Q: What does r²SCAN give for LuPt2Zn3 (P6/mmm, hexagonal)?
A: The magnetic moment is 0.00 μB/atom.

Task: estimate the r²SCAN result for Ca3Au4Ga7 (Immm, orthorhombic).
Answer: magnetic moment 0.00 μB/atom

Q: What does r2SCAN+rVV10 give for sulvanite Cu3NbSe4 (P-43m)?
A: The magnetic moment is 0.00 μB/atom.

Q: What does HSE06 give for LiBeP (P-6m2, hexagonal)?
A: The magnetic moment is 0.00 μB/atom.

Task: estimate the r²SCAN result for Li2Cd3SnSb4 (P4/mmm, tetragonal).
Answer: magnetic moment 0.00 μB/atom

Task: estimate the r²SCAN result for brucite (Mg(OH)2).
Answer: magnetic moment 0.00 μB/atom

Task: estimate the optB86b-vdW result for CaPbBr4 (P21212, orthorhombic).
Answer: magnetic moment 0.00 μB/atom

Q: What does r2SCAN+rVV10 give for HCl (P63/mcm, hexagonal)?
A: The magnetic moment is 0.00 μB/atom.

Task: estimate the r²SCAN result for Cs2S (Fm-3m).
Answer: magnetic moment 0.00 μB/atom

Task: estimate the r²SCAN result for YScAu2Si2 (P-6m2, hexagonal).
Answer: magnetic moment 0.00 μB/atom

Task: estimate the r²SCAN result for HfH (R-3m).
Answer: magnetic moment 0.00 μB/atom

Task: estimate the r²SCAN result for MgAu2Al (Fm-3m, cubic).
Answer: magnetic moment 0.00 μB/atom

Task: estimate the r2SCAN+D4 result for SbSeI (C2/m).
Answer: magnetic moment 0.00 μB/atom

Q: What does r²SCAN give for HfNiRh6 (P4/mmm, tetragonal)?
A: The magnetic moment is 0.23 μB/atom.

Q: What does r²SCAN give for ZrNbGe2 (Cmcm)?
A: The magnetic moment is 0.00 μB/atom.

Q: What does PBE give for TiRhZn (P4/mmm, tetragonal)?
A: The magnetic moment is 0.00 μB/atom.